Calculated properties

* H diffusion along the coincidence interface of Mo(001) with TiN(001), matched at 8:9 surface cells, rotated by 45°, TiN strained by -0.7% and -0.7%: PBEsol (remark: the same calculation in r2SCAN missed its lab check; an idealized interface) E(substitutional H) − E(most stable H state there) 0.44 eV, energy difference between interstitial H and the most stable state of H there 0.00 eV